Q: What does LC-ωPBE-D3(BJ)/SMD//B3LYP-D4 give for aqueous Ge-O scission with H3PO4 as the etching species (Ge(OH)F2-OSiH3 cluster for SiGe oxide) (3 added explicit waters, c(etchant) = 1 mol/L, along the associative path) (remark: this method missed its lab check)?
A: The Gibbs free energy barrier at 25 °C (largest rise from the reactants or any preceding minimum, including off-path minima) is 38.1 kJ/mol and the common logarithm of the transition-state theory (TST) rate per bond per second in 1 molar etchant at 25 °C is 6.1.

Task: estimate the ωB97M-V/C-PCM//B3LYP-D4 result for the rupture of the Si–N linkage of Si(NH2)(OH)2-NHSiH3, a molecular model of silicon nitride, by HF together with H3PO4 in aqueous medium (3 additional explicit water molecules, 1 M preassociated etchant, associative pathway) (remark: this method missed its lab check; probably overstates the barrier, as another protonated group would leave first; ωB97M-V's Si-N barriers are far below those from measured etch rates).
Answer: largest free energy barrier at 25 °C measured from the reactants or any preceding minimum 65.6 kJ/mol and log10(k_Eyring/s⁻¹) per bond at 25 °C with 1 mol/L pre-associated etchant 1.3

Q: What does ωB97M-V/C-PCM//B3LYP-D4 give for the aqueous cleavage of the Ga-O bond of [Ga(OH)3-OSi(OH)3]⁻ (a cluster model of a silicate of Ga) by OH⁻ (3 further explicit waters, etchant at 1 mol/L, hydrolysis) (remark: this method missed its lab check; continuum solvation is poor at so high a charge; the metal has fewer neighbors than in many solids, so may react far more easily than its film; the metal may hold too few waters; ωB97M-V's barriers on metals are below measured ones; forms with a further bridge, which can be much lower, were left out)?
A: The largest free energy barrier at 25 °C measured from the reactants or any preceding minimum is 33.3 kJ/mol and the common logarithm of the transition-state theory (TST) rate per bond per second in 1 molar etchant at 25 °C is 7.0.

Task: estimate the DLPNO-CCSD(T)/CBS//B3LYP-D4 plus ωB97M-V/SMD solvation result for Si–N bond cleavage in SiF3-NHCH3 (a cluster model of SiCN) by HF2⁻ in aqueous solution (microsolvated by 3 extra waters, 1 mol/L etchant, associative route, not the most favorable path found) (remark: this method missed its lab check; ωB97M-V's Si-N barriers are far below those from measured etch rates).
Answer: largest free energy barrier at 25 °C measured from the reactants or any preceding minimum 59.9 kJ/mol

Q: What does ωB97M-V/SMD//B3LYP-D4 give for Si–Si bond rupture in aqueous medium with OH⁻ as the etching species (silicon represented by the cluster Si(SiH3)(OH)2–SiH3) (etchant 1 mol dm⁻³, 1 additional explicit solvent water, associative mechanism) (remark: this method missed its lab check; with so few waters the barrier may be far off)?
A: The largest free energy barrier at 25 °C measured from the reactants or any preceding minimum is 42.4 kJ/mol and the common logarithm of the transition-state theory (TST) rate per bond per second in 1 molar etchant at 25 °C is 5.4.

Q: What does r²SCAN-D4/SMD//B3LYP-D4 give for the aqueous cleavage, by acid hydrolysis with H3O⁺, of the Ga-O bond of Ga(OH)2(H2O)-OSi(OH)3 in a cluster model of gallium silicate (reactants plus 3 explicit H2O, etchant conc. 1 M, hydrolysis route) (remark: this method missed its lab check; the metal has fewer neighbors than in many solids, so may react far more easily than its film; the metal may hold too few waters; ωB97M-V's barriers on metals are below measured ones; forms with a further bridge, which can be much lower, were left out)?
A: The largest free energy barrier at 25 °C measured from the reactants or any preceding minimum is 30.5 kJ/mol and the common logarithm of the transition-state theory (TST) rate per bond per second in 1 molar etchant at 25 °C is 7.4.

Task: estimate the ωB97M-V/C-PCM//B3LYP-D4 result for the aqueous cleavage of the Si-O bond of Si(OH)3-OSO2OH (a cluster model of SiO2 in sulfuric acid) by H3PO4 with H3O⁺ (3 additional explicit water molecules, 1 M preassociated etchant, associative pathway) (remark: this method missed its lab check).
Answer: largest free energy barrier at 25 °C measured from the reactants or any preceding minimum 44.4 kJ/mol and log10(k_Eyring/s⁻¹) per bond at 25 °C with 1 mol/L pre-associated etchant 5.0

Task: estimate the PBE0-D3(BJ)/SMD//B3LYP-D4 result for the reaction of the silicon oxynitride model cluster Si(OSiH3)2(NH2)-OSiH3 with H3PO4 in water to break the Si–O bond (microsolvated by 3 additional waters, etchant at 1 mol L⁻¹, second alternative to the lowest-energy path found, associative mechanism) (remark: this method missed its lab check).
Answer: largest free energy barrier at 25 °C measured from the reactants or any preceding minimum 55.0 kJ/mol